{"formula": "B19′ NiTi", "xc": "DFT (r2SCAN)", "density of states within about 0.4 eV of the Fermi energy [states/eV per atom]": 0.743}
{"formula": "Ni5GaBi", "sg": "P4/mmm", "case": "neutral Bi-on-Ni antisite (12-fold site), 28-atom cell", "xc": "optB86b-vdW", "density of states within about 0.4 eV of the Fermi energy [states/eV per atom]": 0.587}
{"formula": "TaW3S2Se6", "sg": "P-6m2", "xc": "mBEEF", "density of states within about 0.4 eV of the Fermi energy [states/eV per atom]": 0.166}
{"formula": "Fe2Co3Ni3B4", "sg": "Amm2", "xc": "DFT-PBEsol", "density of states within about 0.4 eV of the Fermi energy [states/eV per atom]": 0.921, "spin polarization near the Fermi level [%]": -39.75, "largest local magnetic moment (spin contribution) [μB]": 1.935, "Co5Ni3B4–Fe5Ni3B4 mixing energy (Amm2 endmembers as reference) [meV per atom]": 9.568}
{"formula": "Nb3Si5C8", "sg": "P3m1", "case": "Sb incorporated on the Si sublattice (site 5 of 5), 6.67% Sb", "xc": "DFT-PBEsol", "density of states within about 0.4 eV of the Fermi energy [states/eV per atom]": 0.350}
{"formula": "CuAl3", "sg": "P-3m1", "xc": "r2SCAN+SOC", "density of states within about 0.4 eV of the Fermi energy [states/eV per atom]": 0.335}
{"formula": "TaNb2W3C3", "sg": "P3m1", "xc": "hybrid DFT (HSE06)", "density of states within about 0.4 eV of the Fermi energy [states/eV per atom]": 0.292}
{"formula": "Pd14AuBi", "sg": "P4/mmm", "case": "neutral interstitial H atom, 32-atom cell", "xc": "AM05", "density of states within about 0.4 eV of the Fermi energy [states/eV per atom]": 1.340}
{"formula": "AlB3PSbAs2", "sg": "Cm", "xc": "DFT (r2SCAN)", "density of states within about 0.4 eV of the Fermi energy [states/eV per atom]": 0.042, "AlB3PAs3–AlB3PSb3 mixing energy (Pm endmembers as reference) [meV per atom]": -4.880}
{"formula": "Ba2Pd6CuP", "sg": "R-3m", "case": "Ag incorporated on the Cu sublattice, 1 in 4", "xc": "r2SCAN+D3(BJ)", "density of states within about 0.4 eV of the Fermi energy [states/eV per atom]": 0.363}
{"formula": "Sc4SiSe3", "sg": "I4/mmm", "xc": "WC", "density of states within about 0.4 eV of the Fermi energy [states/eV per atom]": 0.408}
{"formula": "Ru3Pt4NiAl4", "sg": "Cm", "case": "Cu substituting for Pt (next to 3 Al and 5 Ru), 1 in 12", "xc": "HSEsol", "density of states within about 0.4 eV of the Fermi energy [states/eV per atom]": 0.470}
{"formula": "Sc4RuPd3", "sg": "P4/mmm", "xc": "hybrid DFT (HSE06)", "density of states within about 0.4 eV of the Fermi energy [states/eV per atom]": 0.411}
{"formula": "MgNiSi", "sg": "Pnma", "case": "Co incorporated on the Ni sublattice, 1 in 8", "xc": "HISS", "density of states within about 0.4 eV of the Fermi energy [states/eV per atom]": 0.241}
{"formula": "CrMoPt6", "sg": "P-6m2", "xc": "vdW-DF-C09", "density of states within about 0.4 eV of the Fermi energy [states/eV per atom]": 1.090, "spin polarization near the Fermi level [%]": 30.07, "largest local magnetic moment (spin contribution) [μB]": 2.862}
{"formula": "TaTi7Si7Ge", "sg": "Pm", "case": "neutral Si vacancy (site 1 of 7), 32-atom cell", "xc": "DFT (r2SCAN)", "density of states within about 0.4 eV of the Fermi energy [states/eV per atom]": 0.595}
{"formula": "InAl2P2Sb", "sg": "P3m1", "xc": "hybrid DFT (HSE06)", "remark": "doubtful: the average over energy may be far from the value at the Fermi level itself, and can even change the other way", "density of states within about 0.4 eV of the Fermi energy [states/eV per atom]": 0.051}
{"formula": "Y2Cr2CSi2", "sg": "C2/m", "case": "neutral Si vacancy, 28-atom cell", "xc": "hybrid DFT (HSE06)", "density of states within about 0.4 eV of the Fermi energy [states/eV per atom]": 0.361}
{"formula": "A15 Mo3Al", "sg": "Pm-3n", "xc": "TM", "density of states within about 0.4 eV of the Fermi energy [states/eV per atom]": 0.454}
{"formula": "infinite-layer LaNiO2", "case": "Ag incorporated on the Ni sublattice, 1 in 8", "xc": "HISS", "density of states within about 0.4 eV of the Fermi energy [states/eV per atom]": 0.024, "spin polarization near the Fermi level [%]": 35.19, "total magnetic moment per cell [μB]": 6.984, "largest local magnetic moment (spin contribution) [μB]": 1.108}
{"formula": "Nb2W5C2N5", "sg": "P-6m2", "case": "P incorporated on the N sublattice (site 3 of 3), 20% P", "xc": "LDA+SOC", "density of states within about 0.4 eV of the Fermi energy [states/eV per atom]": 0.324}
{"formula": "MnFeCo2Ni4", "sg": "P4mm", "case": "Ag substituting for Ni (next to 4 Co, 4 Fe and 4 Ni), 1 in 16", "xc": "r2SCAN+rVV10", "density of states within about 0.4 eV of the Fermi energy [states/eV per atom]": 0.702, "spin polarization near the Fermi level [%]": -53.91, "total magnetic moment per cell [μB]": 49.95, "largest local magnetic moment (spin contribution) [μB]": 3.572}
{"formula": "VRu2Zn", "sg": "Fm-3m", "xc": "r2SCAN+D3(BJ)-ATM", "density of states within about 0.4 eV of the Fermi energy [states/eV per atom]": 0.778}
{"formula": "ZrNbAlC", "sg": "P63mc", "case": "Ta incorporated on the Nb sublattice, 1 in 8", "xc": "TM", "density of states within about 0.4 eV of the Fermi energy [states/eV per atom]": 0.353}